Calculated properties

1. Ni2Pd8Ga in C2/m, spins ferromagnetic: DFT-r2SCAN DOS within ~0.4 eV of EF 0.795 states/eV per atom, degree of spin polarisation around EF -39.57 %, maximum local spin moment 1.152 μ_B
2. NbSSe in P3m1, no. 156: HSE06+D3(BJ) computed band gap 0.00 eV
3. FeTe (iron telluride) in P6_3/mmc, no. 194: rSCAN DOS within ~0.2 eV of EF 0.846 states/eV per atom, mean carrier speed at the Fermi energy 3.614 10⁵ m/s, degree of spin polarisation around EF -41.70 %, maximum local spin moment 2.812 μ_B [measured: FeTe (P4/nmm): ordered moment 2 μB (for Fe, approximate, slightly off-stoichiometric)]
4. KLaTi2O6 in Fm-3m, no. 225: PBEsol+U ΔE relative to Amm2 58.76 meV atom⁻¹
5. TiCo2IrSi5 in P3m1, -1% biaxial strain in the (0001) plane: DFT-PBEsol mean atomic volume 13.8 Å³/atom
6. AcInOSe2 in P4/nmm, no. 129: MACE-MPA-0 (machine-learned potential) formation energy -1.85 eV per atom
7. Ta3Co5 in Cmmm, no. 65, ε_[010] = -1.2%, uniaxial: EAM (force field) (remark: doubtful: it relaxed to a cell whose proportions differ from the given one's by over 8%) strain energy Es 0.540 meV atom⁻¹, uniaxial stress (tension positive) -1.105 GPa
8. Mo2Co3Si4 in Imm2, no. 44: DFT-r2SCAN largest Mo–ligand distance in the first coordination shell 2.383 Å
9. PbSnTe2 in Amm2, no. 38: PET-OMAD-S (machine-learned potential) (remark: doubtful: it includes the strain energy of another functional's geometry) formation energy -0.28 eV per atom
10. Fe2PdAl2B2 in Cmmm, -0.8% biaxial strain in the (001) plane: PET-OMat-S (machine-learned potential) strain energy Es 1.328 meV atom⁻¹, direction-averaged in-plane stress σip (positive for tension) -2.517 GPa
11. La7YO12 in Pm, no. 6, at 6 GPa: DFT-PBEsol median photon energy of the optical transitions 8.219 eV
12. C17Fe5PdO16 in P-1, no. 2: PET-OMat-S+D3(BJ) (machine-learned potential) (remark: without LO-TO splitting) highest Γ-point phonon frequency 2093 cm⁻¹
13. Nb9Cu in Cmmm, no. 65: GAM DOS within ~0.2 eV of EF 1.353 states/eV per atom
14. C6H11NO5 in P1, no. 1, at 2 GPa: HSE06+BSE lowest direct exciton binding energy 2.916 eV, lowest bright exciton energy 4.899 eV, refractive index at λ = 589 nm from the Bethe–Salpeter equation 1.688
15. Zr2MoAu in P4/mmm, no. 123: MACE-MPA-0 (machine-learned potential) lowest zone-center optical phonon frequency (negative if imaginary) 89.31 cm⁻¹
16. stannite-type Cu2HgSnSe4: MVS E_onset (α = 10 μm⁻¹) 1.576 eV, reflectance at 589 nm 25.95 %, refractive index at 589 nm 2.746, optical constant k at λ = 589 nm 0.895, refractive index at 193 nm 2.023, optical constant k at λ = 193 nm 1.567
17. Ba2La2Cu2Se3S3 in Pm, +3% biaxial strain in the (001) plane: DFT-HSE06 computed Eg (direct) 1.939 eV, strain energy Es 13.91 meV atom⁻¹, direction-averaged in-plane stress σip (positive for tension) 2.508 GPa
18. Rb4HfSe4 in I-42m, no. 121, in the Rb4HfS4 lattice: GW (G₀W₀@r2SCAN) computed Eg (direct) 4.184 eV
19. Mg2HgZnTe4 in R3m: vdW-DF-cx conduction-band effective mass 0.10 mₑ
20. Mg4Cd2STe5 in P3m1, no. 156: DFT-r2SCAN theoretical density 5.378 g/cm3, mean NN distance 2.915 Å, lattice parameter a 4.167 Å, cell parameter along the c axis 20.37 Å, average Cd-site bond length (6 nearest neighbors) 2.967 Å
21. W2N3I3 in Pm: optB88-vdW (remark: doubtful) DOS within ~0.2 eV of EF 0.325 states/eV per atom
22. Ti2SnPtS8 in P3m1, no. 156, -2.4% biaxial strain parallel to (0001), zero out-of-plane strain: DFT-HSE06 computed band gap 0.81 eV
23. In3Al2P2Sb3 in R3m, no. 160, ε_[1-100] = +2.4%, uniaxial: SOGGA mean atomic volume 28.6 Å³/atom
24. Cs6TeSO8F2 in F-43m, no. 216, under biaxial strain of +3% in the (111) plane: DD-r2SCANH computed Eg (direct) 6.747 eV